Computed values

We ran HSE06 on Mg3B2N4 [Ccce] and found that its V/N is 14.6 A^3/atom.
When SnGe25Si14 [No. 81] is calculated with r2SCAN, the compression modulus is 79 GPa.
When the bismuth phosphide BiP5 [No. 146] is calculated with HSE06, the computed energy band gap is 1.86 eV.
When BeCN2 [No. 70] is calculated with r2SCAN, the mass per unit volume is 1.72 g/cm³ and the E_coh is 5.75 eV per atom.
When the dysprosium protactinium oxide DyPaO4 [No. 123] is calculated with HSE06 (remark: 4f levels left out), the computed lowest direct bandgap is 4.31 eV.
We ran r2SCAN on Ti2CN [No. 166] and found that its V/N is 9.8 A^3/atom.
When h-TiBaO3 is calculated with r2SCAN (on a learned potential's structures, which DFT didn't relax again where its forces were small, with any size correction from that potential's own relaxations) (remark: here with no correction for the supercell's size), the Em (Cu_i, lowest-barrier path) is 1.72 eV.
When NiNb2O6 [P42/mnm] is calculated with r2SCAN, the E_f is -2.52 eV per atom.
We ran LDA on intermetallic LiYAu4 [No. 216] and found that its compression modulus is 132 GPa.
When K2BeH4 [Pnma] is calculated with r2SCAN, the self-trapping energy for holes is 1.13 eV and the position of the hole polaron level relative to the valence band edge is 3.53 eV.
We ran PBEsol on YNi2Zn3 [P6/mmm] and found that its V/N is 14.8 A^3/atom.
We ran r2SCAN on the niobium cobalt gallium germanide Nb4Co4GaGe3 [No. 215] and found that its mean energy for a set of vacant lattice sites is 2.13 eV.